DFT results

Calculations on ordered Ga0.25Al0.75P0.5As0.5 (11-20) in No. 156 (3.9 Å film) with DFT-r2SCAN yield an electron affinity of 3.64 eV.

Calculations on a freestanding sheet of Ge1 S3 Si1 in No. 14 (2 layers) with rVV10 yield an electron affinity of 3.88 eV.

With DFT-HSE06, we obtain for Ca2 Cr1 N3 (100) in No. 2 (9.4 Å film) an electron affinity of 1.35 eV.

With r2SCAN+D3(BJ)-ATM, we obtain for the (010) surface of MgCdSeTe in Cc (8.8 Å film) an electron affinity of 3.55 eV.

With rMS-RPBEl, we obtain for a freestanding sheet of ordered InTe0.5Se0.5 in No. 164 (2 layers) an electron affinity of 4.33 eV.

Calculations on the (100) surface of Sc2In3GaN6 in C2/m (9.6 Å film) with HISS+SOC yield an electron affinity of 3.95 eV.

Calculations on Al1 Fe1 La2 O6 (100) in No. 87 (5.4 Å film) with DFT-r2SCAN (remark: not the ground state) yield an electron affinity of 3.49 eV.

Calculations on a freestanding sheet of Ag1 C1 N1 O1 in No. 11 (3 layers) with GAM yield an electron affinity of 4.47 eV.

Calculations on a freestanding sheet of Sn1 Te1 in No. 62 (3 layers) with DFT-HSE06 yield an electron affinity of 3.50 eV. Experiment gives Sn1 Te1 (cubic, Fm-3m) an electron affinity of 4.5 eV (298 K).

With HISS+SOC, we obtain for the (001) surface of Li3Ba2NbN4 in C2/c (9.6 Å film) an electron affinity of 1.04 eV.

Calculations on ordered AlP0.5As0.5 (110) in No. 122 (9.8 Å film) with HLE16 yield an electron affinity of 5.08 eV.

Calculations on the (110) surface of K3NbO2S2 in Fmm2 (6.9 Å film) with DFT-PBEsol yield an electron affinity of 2.17 eV.

With DFT (LDA), we obtain for Si (100) in No. 12 (12.0 Å film, hydrogen-capped) an electron affinity of 3.82 eV.

Calculations on I6 Pd1 Rb2 (101) in No. 87 (6.3 Å film) with BLYP yield an electron affinity of 4.73 eV.

With DFT-PBEsol, we obtain for F substituting for O in a sheet of H2P2ZrO6 (1 in 18) (remark: doubtful) an electron affinity of 1.68 eV.

Calculations on Sb2 Te3 (110) in No. 43 (9.5 Å film) with HSE12 yield an electron affinity of 3.83 eV.